optB86b-vdW gives HfPtZn in P-62m (remark: doubtful: it includes the strain energy of another functional's geometry) a formation energy from the elements of -0.81 eV per atom. rev-vdW-DF2 gives MgHf12In3 in P4/mmm (remark: doubtful: it includes the strain energy of another functional's geometry) a formation energy from the elements of -0.08 eV per atom. MACE-MPA-0+D3(BJ) (machine-learned potential) gives an ultrathin sheet of LiTlCl4 in C2/m (1L) a formation energy from the elements of -1.23 eV per atom. HSE06+D3(BJ) gives an ultrathin sheet of NbMo2Se4Te2 in Cm (1L) (remark: doubtful: it includes the strain energy of another functional's geometry) a formation energy from the elements of -0.47 eV per atom. DFT (PBEsol) gives Ru5Ni2 in R-3m a formation energy from the elements of 0.15 eV per atom. MACE-MPA-0 (machine-learned potential) gives Nb6Mo6Pb2SiGe in R3 a formation energy from the elements of -0.04 eV per atom. DFT (PBEsol) gives TaWSi4 in P4/mmm a formation energy from the elements of -0.48 eV per atom. HSE06 hybrid DFT predicts that perovskite calcium iridate (remark: doubtful: it includes the strain energy of another functional's geometry) has a formation energy from the elements of -1.63 eV per atom. r2SCAN meta-GGA gives WFePt2 in I4/mmm (remark: doubtful: it includes the strain energy of another functional's geometry) a formation energy from the elements of -0.19 eV per atom. HSE06 hybrid DFT gives ScZr4In5 in P4/mmm (remark: doubtful: it includes the strain energy of another functional's geometry) a formation energy from the elements of -0.44 eV per atom. PET-OMat-S (machine-learned potential) predicts that Al3B4N7 in R3m has a formation energy from the elements of -0.98 eV per atom. vdW-DF2 predicts that Sn2PtSe6 in P-31m (remark: doubtful: it includes the strain energy of another functional's geometry) has a formation energy from the elements of -0.21 eV per atom. DFT (PBEsol) gives BaSrCa2Zn2N4 in Amm2 a formation energy from the elements of -0.61 eV per atom. r2SCAN meta-GGA predicts that Ti2WMn3 in P4/mmm has a formation energy from the elements of -0.08 eV per atom. DFT-LDA gives La2AgIn3 in P3m1 (remark: doubtful: it includes the strain energy of another functional's geometry) a formation energy from the elements of -0.53 eV per atom. DFT (PBEsol) gives FeAg5PdCu2 in Fmm2 a formation energy from the elements of 0.12 eV per atom.